First-principles data

At the r2SCAN ΔSCF level, interstitial H in wurtzite BeO in P63mc (charge +1, atom: Be with 4 O at 1.59 to 1.72 Å and 3 Be at 2.16 Å, 1.8 Å from the defect) (remark: such values missed their lab check, which had only other elements; functionals differ on Be's initial-state shifts) shows an initial-state contribution to the Be 1s core-level shift relative to the perfect crystal of 1.17 eV and a screening contribution to the Be 1s binding-energy shift with respect to the pristine crystal of -0.04 eV.

According to r2SCAN ΔSCF, Be on the Al site paired with Ti on the Al site in AlN (charge 0, atom: Be with 4 N at 1.80 to 1.93 Å, part of the defect) (remark: such values missed their lab check, which had only other elements; functionals differ on Be's initial-state shifts) has an initial-state Be 1s binding-energy shift with respect to the Be_Al defect with charge -1 of 0.66 eV and a final-state relaxation contribution to the Be 1s BE shift (reference: Be on the Al sublattice at charge -1) of 0.02 eV.